DFT results

Within r2SCAN meta-GGA, Ag2In2TeS3 (C2) is found to have a theoretical density of 5.22 g/cm³, a decomposition energy ΔEd (compound minus competing phases) of 20 meV per atom and a crystal binding energy relative to isolated atoms of 3.21 eV/atom. Sc5SbTe4 (I4/m) was studied in r2SCAN+rVV10, where its theoretical density equals 5.64 g/cm³, its decomposition energy ΔEd (compound minus competing phases) equals 54 meV per atom, its crystal binding energy relative to isolated atoms equals 4.64 eV/atom and its D(EF) equals 0.68 per eV per atom. Within r2SCAN meta-GGA, FeNi4S4 (P4mm) is found to have a theoretical density of 5.06 g/cm³, a decomposition energy ΔEd (compound minus competing phases) of 148 meV per atom, a crystal binding energy relative to isolated atoms of 4.22 eV/atom and a D(EF) of 0.53 per eV per atom. Within r2SCAN meta-GGA, IrNi2V (I-4m2) is found to have a theoretical density of 12.50 g/cm³, a decomposition energy ΔEd (compound minus competing phases) of 1 meV per atom, a crystal binding energy relative to isolated atoms of 5.61 eV/atom and a D(EF) of 0.75 per eV per atom. Within r2SCAN meta-GGA, CuScGe (P6_3mc) is found to have a theoretical density of 6.15 g/cm³, a decomposition energy ΔEd (compound minus competing phases) of -63 meV per atom, a crystal binding energy relative to isolated atoms of 4.64 eV/atom and a D(EF) of 0.12 per eV per atom. half-Heusler CoNbSb was studied in r2SCAN+rVV10, where its theoretical density equals 8.72 g/cm³, its decomposition energy ΔEd (compound minus competing phases) equals 153 meV per atom, its crystal binding energy relative to isolated atoms equals 5.06 eV/atom and its D(EF) equals 1.14 per eV per atom. When CoNbSb (F-43m) is measured, the density is 8.866 g/cm³ (half-Heusler, polycrystal, from lattice constant, hot pressed at 1100 C, X-ray density). InScTe3 (R3m) was studied in r2SCAN+rVV10, where its theoretical density equals 5.37 g/cm³, its decomposition energy ΔEd (compound minus competing phases) equals 18 meV per atom and its crystal binding energy relative to isolated atoms equals 3.76 eV/atom. Within r2SCAN+U, dehydrated dioptase (CuSiO3) is found to have a theoretical density of 2.97 g/cm³ and a decomposition energy ΔEd (compound minus competing phases) of 36 meV per atom. Ge2As2Te5 (P-3m1) was studied in r2SCAN+rVV10, where its theoretical density equals 6.28 g/cm³, its decomposition energy ΔEd (compound minus competing phases) equals 29 meV per atom and its crystal binding energy relative to isolated atoms equals 2.96 eV/atom. Measurements on it find a density of 6.3 g/cm³ (trigonal, X-ray density). Within r2SCAN meta-GGA, RuNiLaSrO6 (Pc) is found to have a theoretical density of 6.62 g/cm³, a decomposition energy ΔEd (compound minus competing phases) of -26 meV per atom and a crystal binding energy relative to isolated atoms of 5.69 eV/atom. Within r2SCAN meta-GGA, AlZnMg14 (P-6m2) is found to have a theoretical density of 2.10 g/cm³, a decomposition energy ΔEd (compound minus competing phases) of 29 meV per atom, a crystal binding energy relative to isolated atoms of 1.80 eV/atom and a D(EF) of 0.36 per eV per atom. Within r2SCAN meta-GGA, AgZrSc2 (P4/mmm) is found to have a theoretical density of 5.49 g/cm³, a decomposition energy ΔEd (compound minus competing phases) of 29 meV per atom, a crystal binding energy relative to isolated atoms of 4.27 eV/atom and a D(EF) of 1.00 per eV per atom. Within r2SCAN meta-GGA, Co2Sr3O6 (R-3c) is found to have a theoretical density of 5.72 g/cm³, a decomposition energy ΔEd (compound minus competing phases) of 1 meV per atom and a crystal binding energy relative to isolated atoms of 5.19 eV/atom. Within r2SCAN meta-GGA, Zr27AsTe26 (P-6m2) is found to have a theoretical density of 7.46 g/cm³, a decomposition energy ΔEd (compound minus competing phases) of 4 meV per atom, a crystal binding energy relative to isolated atoms of 5.04 eV/atom and a D(EF) of 0.13 per eV per atom. Within DFT (PBEsol), AuLaO3 (Pbcm) is found to have a theoretical density of 8.61 g/cm³ and a decomposition energy ΔEd (compound minus competing phases) of -55 meV per atom. Cu2Sb (P4/nmm) was studied in DFT (PBEsol), where its theoretical density equals 8.74 g/cm³, its decomposition energy ΔEd (compound minus competing phases) equals 7 meV per atom and its D(EF) equals 0.29 per eV per atom. Experiment gives Cu2Sb (P4/nmm) a density of 8.42 g/cm³ (cuprostibite, calculated from cell, natural mineral, X-ray).